First-principles data

- CaHfNi2 (P4/mmm), (110) slab, slab thickness = 6.8 Å: PBEsol work function Φ 3.32 eV
- Nb3W6TaMo2 (Immm): HISS cell volume per atom 16.2 Å³ per atom
- In2Al2P3Sb (R3m), As substituting for Sb, 1 in 4: r2SCAN-L density of states N(E) averaged over approximately EF ± 0.4 eV 0.040 states/eV per atom
- HgI2, Al(Hg) defect in a sheet, 1/8 substitution: r²SCAN lattice constant a 8.892 Å, thickness d from the bottommost to the topmost atom 7.369 Å, avg. dopant–NN distance (4 neighbors) 2.557 Å, areal strain based on area per atom -1.046 %
- La4Cu3S4O4 (Fmm2), Va(O) (q = 0) defect (site 2 of 2), vs. pure elements, 30 atoms/cell: MACE-MPA-0 (machine-learned potential) formation enthalpy 3.37 eV
- Sr3Pd4Sn7 (P-1), neutral Sn vacancy (5-fold site), 28-atom cell: r2SCAN+SOC density of states N(E) averaged over approximately EF ± 0.4 eV 0.424 states/eV per atom
- KAlSe2 (C2/c): RS-DDH calculated energy gap 4.36 eV
- Sn2InSbSe5 (P21), Bi(Sn) defect (2-fold site), 1/8 substitution: HSE06 (remark: doubtful: it includes the strain energy of another functional's geometry) energy of substitution 0.73 eV
- LiAlSe2 (I-42d): PBEsol cell volume per atom 23.1 Å³ per atom
- SrRh2 (P63/mmc), (10-10) slab, slab thickness = 14.0 Å: PBEsol density of states N(E) averaged over approximately EF ± 0.2 eV 1.130 states/eV per atom
- ordered In0.5Ga1.5S3 (P1): HSE03 (remark: doubtful: it includes the strain energy of another functional's geometry) alloy formation enthalpy from the Cc parent compounds Ga2S3 and In2S3 5.089 meV atom⁻¹
- Ga8N7P (Cm), Va(Ga) (q = 0) defect (site 2 of 6), cell size N_atoms = 32: PBEsol (remark: doubtful) net spin magnetic moment per cell 0.125 μB, maximum local spin moment 0.022 μB
- CsVO3 (Pbcm), (010) slab, slab thickness = 12.1 Å: HSEsol ionization energy 7.05 eV
- Zr2N2Se (P63/mmc), (10-11) surface, 9.2 Å film: PBEsol CBM depth below vacuum 4.60 eV
- ZrTaCoSi2 (I-4m2): PET-OMat-S (machine-learned potential) cell volume per atom 15.8 Å³ per atom
- Zn2InPN4 (Pmn21): DSH calculated width of the largest electronic gap close to EF 3.305 eV, calculated electronic gap between occupied and empty levels 3.305 eV
- ordered GaP0.625As0.375 (P3m1), Al(Ga) defect (site 2 of 8), 1/24 substitution: HSE12 calculated width of the largest electronic gap close to EF 2.038 eV, calculated electronic gap between occupied and empty levels 2.038 eV
- CaNiGe (P4/nmm): LDA (remark: doubtful: it includes the strain energy of another functional's geometry) E_f -0.62 eV per atom
- Li10N3Br (P-6m2), neutral Li vacancy (12-fold site), 28-atom cell: optB88-vdW+SOC net spin magnetic moment per cell 1 μB, maximum local spin moment 0.301 μB, largest single-atom μ_orb (magnitude) 0.001 μB
- HfNb2TiO8 (Pm), neutral Nb vacancy (site 1 of 2), 24-atom cell: PBEsol density of states N(E) averaged over approximately EF ± 0.4 eV 0.668 states/eV per atom
- Y3Ru2Ni (P4/mmm), Ru(Y) (q = 0) defect (8-fold site), cell size N_atoms = 24: HSE06 density of states N(E) averaged over approximately EF ± 0.4 eV 0.432 states/eV per atom, electron spin polarization in an energy window around EF -9.70 %, net spin magnetic moment per cell 4.471 μB, maximum local spin moment 1.823 μB
- Hf9Se2S16 (R3m), distant pair: HSE06+D3 lattice constant a 10.89 Å, lattice parameter c 18.26 Å, minimum distance between the two selenium atoms 6.089 Å
- MnAuSe4 (P2/m), Cd(Mn) defect, x_Cd = 25%: LDA density of states N(E) averaged over approximately EF ± 0.4 eV 0.431 states/eV per atom, electron spin polarization in an energy window around EF -29.69 %, net spin magnetic moment per cell 6.52 μB, maximum local spin moment 2.307 μB
- LaAu4 (I4/mmm): r2SCAN+SOC density of states N(E) averaged over approximately EF ± 0.2 eV 0.355 states/eV per atom